First-principles data

1. strontium orthosilicate (Fddd), (010) surface, 5.1 Å thick: HISS CBM depth below vacuum 1.9 eV
2. Y<sub>2</sub>ScAlO<sub>6</sub> (P2<sub>1</sub>/c), (010) surface, 11.1 Å thick: vdW-DF3-opt2 CBM depth below vacuum 3.0 eV
3. BaCuBSe<sub>3</sub> (C2/m), (100) surface, 5.1 Å thick: r2SCAN CBM depth below vacuum 2.8 eV
4. CsCdInP2 (C2/m), (100) surface, 6.8 Å film: sX-LDA CBM depth below vacuum 2.7 eV
5. ordered Hg<sub>0.5</sub>Zn<sub>0.5</sub>S<sub>0.75</sub>Te<sub>0.25</sub> (P3m1), (11-20) surface, 4.0 Å thick: PBEsol CBM depth below vacuum 3.6 eV
6. MgZn<sub>2</sub>O<sub>3</sub> (P-3m1), (11-20) surface, 9.0 Å thick: r2SCAN+D3(BJ)-ATM CBM depth below vacuum 3.8 eV
7. ordered Mg<sub>0.5</sub>Cd<sub>0.25</sub>Zn<sub>0.25</sub>O (I-42m), (100) surface, 11.8 Å thick: optB86b-vdW CBM depth below vacuum 6.1 eV
8. MgBe<sub>2</sub>P<sub>2</sub> (P-3m1), (11-20) surface, 10.9 Å thick: HSE06 CBM depth below vacuum 3.5 eV
9. cadmium oxide (P6<sub>3</sub>/mmc), (0001) surface, 4.7 Å thick: LDA CBM depth below vacuum 5.2 eV
10. CaZrV<sub>2</sub>O<sub>8</sub> (I-4m2), (100) surface, 3.5 Å thick: PBEsol CBM depth below vacuum 4.3 eV
11. InSnCrF<sub>6</sub> (P3), two-dimensional structure, 1 layer thick: LDA+U (remark: doubtful) CBM depth below vacuum 5.1 eV
12. TeSe<sub>2</sub> (C2), two-dimensional structure, thickness of 2 layers: rVV10 CBM depth below vacuum 4.3 eV
13. magnesium pyrovanadate (C2/m), (110) surface, 10.1 Å thick: HISS CBM depth below vacuum 4.0 eV
14. BaCuAs (I4<sub>1</sub>md), (110) surface, 6.2 Å thick: HISS CBM depth below vacuum 2.3 eV
15. AgTlO2 (R-3m), (11-20) surface, 8.6 Å film: BLYP CBM depth below vacuum 5.0 eV
16. Cs<sub>2</sub>AuBr<sub>7</sub> (I4/mmm), (100) surface, 11.9 Å thick: HSE06 CBM depth below vacuum 4.9 eV
17. CdSnSb<sub>2</sub> (I-42d), (110) surface, 18.4 Å thick: HISS+SOC CBM depth below vacuum 4.3 eV
18. scandium tantalate (P2/m), two-dimensional structure, thickness of 2 layers: LDA CBM depth below vacuum 4.8 eV
19. AgCl, (001) film, about 8 Å thick, with Na for the outermost Ag: HSE06 CBM depth below vacuum 2.2 eV
20. SrMg<sub>2</sub>P<sub>2</sub>O<sub>8</sub> (P-3), (10-11) surface, 7.8 Å thick: HSE06 CBM depth below vacuum 1.6 eV
21. Cd<sub>2</sub>HgTe<sub>3</sub> (Pmn2<sub>1</sub>), (010) surface, 13.8 Å thick: PBEsol CBM depth below vacuum 4.1 eV
22. ordered PtS<sub>0.5</sub>Se<sub>1.5</sub>, neutral platinum antisite on the selenium site (site 1 of 2) in a sheet, 24-atom simulation cell: HISS (remark: doubtful) CBM depth below vacuum 4.3 eV
23. barium zincate (Pna2<sub>1</sub>), (100) surface, 9.5 Å thick: HISS CBM depth below vacuum 0.7 eV
24. strontium tellurate (C2/c), (001) surface, 8.2 Å thick: LDA CBM depth below vacuum 4.8 eV
25. MgPb<sub>2</sub>I<sub>6</sub> (C2/m), two-dimensional structure, thickness of 2 layers: HSE06+D3 CBM depth below vacuum 3.4 eV
26. YAl3O6 (C2/c), (001) surface, 10.2 Å film: PBEsol CBM depth below vacuum 2.6 eV
27. RbIF (I4/mmm), (101) surface, 8.1 Å thick: LDA CBM depth below vacuum 3.1 eV
28. AgInGeO<sub>4</sub> (I-4), (100) surface, 5.4 Å thick: r2SCAN CBM depth below vacuum 5.7 eV
29. EuAl<sub>2</sub>Ge<sub>2</sub> (P-3m1), (11-20) surface, 4.2 Å thick: HSE06 (remark: doubtful) CBM depth below vacuum 3.6 eV
30. Ag2MoBr6 (R-3), sheet, 2 layers: HSE06 (remark: doubtful) CBM depth below vacuum 6.6 eV
31. MgPbSe<sub>2</sub> (R3m), (11-20) surface, 8.0 Å thick: sX-LDA CBM depth below vacuum 3.2 eV
32. SrBiO<sub>3</sub> (R-3), (11-20) surface, 6.1 Å thick: r2SCAN CBM depth below vacuum 4.2 eV